First-principles data

rev-vdW-DF2 predicts that Ti(N(CH3)2)3Cp adsorbed on Si/Ti-terminated C54-TiSi2(131) (axes a < b < c) (remark: some starts fell apart, so it may be short-lived) has a maximum Ti-C bond length within the adsorbate of 2.67 Å, a longest intra-adsorbate C-C bond length of 1.44 Å and a Ti-H bond length of the adsorbed species of 2.05 Å. PBE0-D3(BJ)//ωB97X-D3(BJ) predicts that the gas-phase ion-pair formation e⁻ + Pd(PF3)3 → Pd(PF3)2⁺ + PF3⁻ + e⁻ (remark: not checked against measurements) has a thermodynamic energy threshold E_thr at 0 K of 9.63 eV. r2SCAN+rVV10 gives the reaction Si-N + HF → Si-F + H-N of one molecule with one Si-N bond in amorphous silicon nitride with 20 at.% incorporated H (SiN:H, simulated as Si₄₄N₆₂H₂₆) (at one 1.86 Å bond picked for a low product, with the attacked Si bonded to 4 N, and the leaving N to 3 Si at angles of 120° and 128° to the bond, in the product) (remark: the glass is a bond-switching model) a q_Bader(attacked Si) of 3.15 e, a Bader charge q(N) of the leaving atom of -1.98 e, a Bader charge on the F atom of the molecule of -0.88 e and a net Bader charge on the transferring H of 0.42 e. HSE06//r2SCAN+rVV10 gives the removal of one surface atom as H2O(g) on hydroxylated wurtzite ZnO(0001), with 5.6 bridging OH per nm², after adsorbing 7.4 HCl per nm² (1.08 nm² cell) (remark: not checked against measurements; a rebuilt layer, which a real surface needn't reach; an upper bound; the polar slab has an unscreened field) an E_rem, lowest value among the sites found, any ligands sourced from the surface of 0.92 eV. DFT-r2SCAN gives a W atom occupying a Ga lattice site (W_{Ga}) in monoclinic InGaZnO₄ (P2/m, monoclinic) (Ga and Zn ordered in rows, charge +3, atom: Ga with 4 O at 1.83 to 1.93 Å, 3.3 Å from the defect) a QTAIM atomic charge of Ga in the ground state of 1.90 e and a shift in the QTAIM atomic charge of Ga from its value in the defect-free crystal of -0.03 e. RPBE gives an individual Ti adatom on the (0001) face of titanium (unreacted with the surface) (remark: the same calculation in r2SCAN+rVV10 missed its lab check; the slab's magnetism may be an artefact) an energy required to remove the adatom from the surface to vacuum as a free atom of 4.11 eV. r2SCAN+rVV10 gives one Rh atom on free-standing pristine monolayer GaS (remark: this method missed its lab check) an E_ads at the most favorable site, referenced to the isolated atom, positive for binding of 4.75 eV and an energy change on moving one Rh atom from the bulk to its most stable site of 1.04 eV. optB88-vdW//rev-vdW-DF2 gives the reaction Al(CH3)2* + TiI4* → Al(CH3)2I* + TiI3* on Al-terminated Al3Ti(110) (remark: this method puts whole depositions too far uphill; an adsorbate has partly split) a ΔE_rxn (species adsorbed separately) of -0.01 eV. r2SCAN molecular dynamics gives one impact of a neutral 15 eV He atom on clean W(100) surface (incident along the normal, on a line that passes 1.16 Å from W at the top and 1.63 Å from W at the top, slab at 0 K, depths below the host's highest atom, negative above it) (remark: one trajectory, not a mean) a PE gain (t = 0.5 fs) of 0.04 eV, a PE gain (t = 2.9 fs) of 0.17 eV, a PE gain (t = 5.3 fs) of 0.50 eV, a PE gain (t = 7.8 fs) of 1.50 eV, a PE gain (t = 10.5 fs) of 5.73 eV and a PE gain (t = 13.9 fs) of 8.94 eV. r2SCAN ΔSCF on r2SCAN+rVV10 geometries predicts that a surface Al atom (bonded to 3 N, and to Cl of the adsorbate; level with the adsorbate-free surface's top heavy atom; Al-N 1.84 to 1.92 Å, Al-adsorbate Cl 2.28 Å; one of 2 alike) beside intact adsorbed ZrCl4 on AlN(10-10) (clean surface) (coverage 1.08 per nm²) (remark: its lab check passed, but had no case like this; its calibration, in a metal, may not carry over) has an EB(Al 2p3/2) (adsorbate-free surface E_vac = 0, calibrated to one experimental line) of 78.78 eV. DFT-r2SCAN gives an In atom (bonded to 5 O; 3.24 Å from the defect) at interstitial H (charge +1; as a hydroxyl; nearest metals In at 2.7 Å, In at 2.8 Å, In at 3.1 Å, In at 3.2 Å and In at 3.2 Å) in amorphous In₂O₃ (remark: such values missed their lab check, which had only other elements; a learned potential made the glass; includes a lasting rearrangement of the glass) a C_Q (e²qQ/h) of ¹¹⁵In of -164 MHz and a ηQ of 0.81. DD-PBE0 gives nitrogen incorporated in place of oxygen in an amorphous oxide of In, Ga and Zn in the atomic ratio 1:1:4 (mean over sites) (remark: a learned potential made the glass; not checked against measurements, and a related check on crystals missed; a single hole may be bound too weakly) an effective electron–electron correlation energy U of 0.27 eV. HISS predicts that fluorine substituting for oxygen in amorphous indium gallium oxide with In:Ga = 3:1 (at an O site originally bonded to Ga at 1.84 Å, Ga at 1.98 Å, In at 2.24 Å, In at 2.43 Å) (remark: a learned potential made the glass; not checked against measurements; one site in one model) has a reaction energy ΔE for V_O (charge 0) + ½F₂ → filled site (charge +1) with EF at the conduction band minimum (negative if favourable) of -5.17 eV and a reaction energy ΔE for V_O (charge +2) + ½F₂ → filled site (charge +1) with EF at the conduction band minimum (negative if favourable) of -4.74 eV. DFT-r2SCAN predicts that wurtzite AlN:Ca (6.25% of cation sites) with compensating N vacancies (2.08% of N sites) (stress-free, one quasi-random Al45Ca3N47 cell, single domain) (remark: not checked against measurements) has a piezoelectric coefficient e33 of 2.18 C m⁻², a piezoelectric coefficient e31 of -0.30 C m⁻², a piezoelectric coefficient e15 of -0.32 C m⁻² and an e31,f piezoelectric coefficient of a substrate-clamped film of -0.95 C m⁻². r2SCAN+rVV10 gives the reaction Si-O + NH3 → Si-NH2 + H-O of one molecule with one Si-O bond in a-SiO₂ (at one 1.63 Å bond picked as typical, with the attacked Si bonded to 4 O, and the leaving O to 2 Si at an angle of 126° to the bond) (remark: not checked against measurements; a learned potential made the glass; other bonds change too) a ΔE(free molecule + empty glass → pre-reaction complex) of -0.35 eV. ωB97M-V//ωB97X-D3(BJ) predicts that gaseous MoO2(OH)2 (name: dihydroxodioxomolybdenum) has an O 2p character of the orbital vacated on vertical ionization of 98 % and an rms radius of the hole orbital for vertical ionization of 1.6 Å. RPBE on rescaled PBEsol geometries gives the (6 -1 1) facet of cubic RuAl (Pm-3m, cubic) (unreconstructed, vicinal to Al-ended (100), third lowest-energy edge termination in PBEsol at midway chemical potentials, whose least coordinated atom is Al with 7 neighbours, with 1 fewer Al atom per period than the crystal and its terraces would have) (remark: not checked against measurements) an E_surf (chemical potentials midway between the pure elements' limits) of 1.66 J/m². DFT-r2SCAN gives a titanium–oxygen divacancy (V_{Ti}–V_{O}) in anatase (TiO₂) (charge -2) (remark: such values missed their lab check; HSE06 may give another structure) an initial-state O 1s core-level binding energy shift relative to the pristine crystal, averaged over 2 atoms at 3.4 Å from the defect center (lower value of 2 inequivalent site types at that distance) of -0.08 eV, an initial-state O 1s core-level binding energy shift relative to the pristine crystal for an atom 3.4 Å from the defect center (higher value of 2 inequivalent site types at that distance) of -0.03 eV and an O 1s binding energy shift relative to defect-free bulk in the initial-state approximation (single atom 3.6 Å from the defect centre) of -0.08 eV. RPBE predicts that Si_Ir-V_Ir pair in orthorhombic IrSi (Pnma, orthorhombic) (remark: the same calculation in r2SCAN missed its lab check on diffusion in compounds; the perfect crystal would probably distort at 0 K; the crystal distorts easily, so it may depend on the cell; may not be converged with the cell's size) has an effective defect formation energy in the stoichiometric compound at 300 °C of 4.74 eV. transition-state theory on CCSD(T)//PBE0-D3(BJ) predicts that the gas-phase reaction Sc(nPr)3 → ScH(nPr)2 + propene (remark: not checked against measurements; the saddle lies below the separated products) has a log10[k∞(200 °C)/s⁻¹] of 4.7, a log10[k∞(300 °C)/s⁻¹] of 6.2 and a log10[k∞(400 °C)/s⁻¹] of 7.3. scalar-relativistic Hartree-Fock predicts that an isolated pair of neutral Cu and Se atoms (lowest electronic state found, head-on collision, by centre-of-mass energy) (remark: not checked against measurements) has a minimum internuclear distance at a collision energy of 1 eV of 1.820 Å, a minimum internuclear distance at a collision energy of 3 eV of 1.697 Å, a minimum internuclear distance at a collision energy of 10 eV of 1.487 Å, a minimum internuclear distance at a collision energy of 30 eV of 1.255 Å, a minimum internuclear distance at a collision energy of 100 eV of 0.999 Å and a minimum internuclear distance at a collision energy of 300 eV of 0.796 Å. DFT (LDA) predicts that a parallel bilayer of MoS2 sliding from AbA BcB to AbA CaC stacking (at -2% biaxial strain, sites lettered from the bottom, anions in capitals) (remark: not checked against measurements) has an EDW (shear wall, FK model) of 1.135 eV/nm, a Frenkel-Kontorova tensile soliton energy of 1.815 eV/nm and a tensile soliton width (Frenkel-Kontorova model) of 6.14 nm. transition-state theory on rev-vdW-DF2//r2SCAN+rVV10 predicts that the reaction O-H* + MoOCl4 → O-MoOCl3* + HCl at a full inhibitor layer of acetic acid (bound by AcOH + OH* → C2H3O2* + H2O; 5.4 per nm²) on amorphous Al2O3 with 7.2 OH per nm² (1.11 nm² cell, gas at 10 Pa) (remark: not checked against measurements; one patch of a glass that a learned potential made; the reference layer relaxed to a lower form; the slab has a lower form; with estimated vibrations) has a log10 of the net turnover frequency in s⁻¹ at 250 °C, neglecting competing reactions of -21.7, a log10 of the net turnover frequency in s⁻¹ at 400 °C, neglecting competing reactions of -17.0 and a log10 of the net turnover frequency in s⁻¹ at 550 °C, neglecting competing reactions of -13.9. HSE06+rVV10 on r2SCAN+rVV10 geometries gives one K atom on a free-standing h-BN sheet, one layer thick, with a 21.8° grain boundary built from 5-7 dislocation cores with B-B bonds (remark: the same calculation in r2SCAN+rVV10 missed its lab check) an E_ads at the most favorable site, referenced to the isolated atom, positive for binding of 0.39 eV, a saddle-point energy for permeation relative to the free atom of 8.12 eV, a most favourable site energy, adatom on the perfect sheet taken as zero of -0.20 eV and a transition-state energy for passing through the sheet, relative to an adatom on the pristine sheet of 8.31 eV. ωB97M-V//ωB97X-D3(BJ) predicts that bond scission of SrI⁺ in vacuum leading to separated Sr⁺ and I (remark: not checked against measurements) has a dissociation energy D_0 of 2.93 eV. optB88-vdW//r2SCAN+rVV10 predicts that tetrakis(dimethylamido)hafnium adsorbed on a full inhibitor layer of acetic acid (bound by AcOH + NH2* → C2H3O2* + NH3; 4.3 per nm²), less one molecule per cell, on a-Si₃N₄ with 4.3 NH₂/nm² and 4.3 NH/nm² (1.16 nm² cell) (remark: not checked against measurements; one patch of a glass that a learned potential made; the slab has a lower form) has an E_ads of the molecule (negative = bound) of -1.29 eV. TASK gives an O vacancy close to the interface between SiO₂ and 4H-SiC(1-100) (0.3 Å into the amorphous SiO2 from interface 2, at a site bonded to 2 Si) (remark: one site in one model; one charge is only metastable; the same calculation in HSE06 missed its lab check) a thermodynamic charge-state transition energy (+2/+1) measured from the valence band top of 4H-SiC of -0.14 eV, a thermodynamic charge-state transition energy (+2/0) measured from the valence band top of 4H-SiC of -0.19 eV and a thermodynamic charge-state transition energy (+1/0) measured from the valence band top of 4H-SiC of -0.23 eV. ωB97M-V/SMD//B3LYP-D4 with 12 explicit outer waters plus a DLPNO-CCSD(T) correction found without them predicts that the solution-phase equilibrium [CoF₄(H₂O)₂]⁻ ⇄ [CoF₄(OH)(H₂O)]²⁻ + H⁺ (solvent: water) (remark: the same calculation in ωB97M-V/SMD missed its lab check; the method's mean absolute error on like measurements is 1.9 log units) has a −log₁₀ Ka (T = 25 °C) of 8.0. DFT-r2SCAN gives an O atom (bonded to 1 In, 1 Ga and 2 Zn; 3.71 Å from the defect) at interstitial H (charge +1; as a hydroxyl; nearest metals Zn at 2.4 Å, Zn at 2.6 Å, In at 2.7 Å, In at 2.7 Å and In at 2.8 Å) in amorphous mixed oxide of indium, gallium and zinc in the atomic proportions 2:2:1 (remark: such values missed their lab check; a learned potential made the glass) an oxygen-17 quadrupolar coupling C_Q of -3.14 MHz and a ηQ of 0.70. TASK on r2SCAN geometries predicts that Zn-site-doped ZnO (P63mc, [Sb]/([Sb]+[Zn]) = 6.25%, N_Sb = 2.6×10²¹ cm⁻³) (periodic array of neutral dopants, at the undoped r2SCAN lattice, site symmetry 1, no spin-orbit coupling) (remark: not checked against measurements; another form is close in energy, and other methods may prefer it; its carriers are neither clearly free nor bound) has a theoretical mean energy of the in-gap impurity band above the valence band maximum of 0.29 eV, a theoretical in-gap impurity band minimum (energy above the VBM) of 0.04 eV, a theoretical upper edge of the in-gap impurity band relative to the VBM of 0.47 eV, a fractional occupancy f of the in-gap impurity band of 100 %, a projection of the in-gap impurity band onto the Sb atom of 20 % and a proportion of the impurity-induced gap states on the antimony atom's nearest neighbours of 56 %. harmonic transition-state theory on rev-vdW-DF2 gives the elementary step CH₂C(O)CHCHCHCH* + * → CHCHCHCHC(CH)O* + H* on Ir(211) (remark: this method missed its lab check on barriers) a log₁₀ of the forward rate constant kf (s⁻¹) at 200 °C of 7.7, a log₁₀ of the forward rate constant kf (s⁻¹) at 300 °C of 8.7, a log₁₀ of the forward rate constant kf (s⁻¹) at 400 °C of 9.4 and a log10(k_rev/s⁻¹) at 300 °C, per site at unit coverages of 5.1. transition-state theory on optB88-vdW//r2SCAN+rVV10 (no better than guessing on published processes) predicts that the initial uptake of WCl5 with no inhibitor on native copper oxide, modeled as Cu₂O(100) with 5.6 bridging OH groups per nm², versus amorphous SiO₂ with 4.1 OH groups per nm² (precursor at 10 Pa) (remark: r2SCAN+rVV10 missed its lab check on sticking probabilities; first steps on ideal surfaces, not a film's selectivity; one patch of a glass that a learned potential made; the slab has a lower form; this approach missed its lab check on selectivity) has a decimal log of the ratio of uptake rates on oxidized Cu and on SiO₂ at 250 °C of 0.1, a decimal log of the ratio of uptake rates on oxidized Cu and on SiO₂ at 400 °C of 0.7 and a decimal log of the ratio of uptake rates on oxidized Cu and on SiO₂ at 550 °C of 1.2.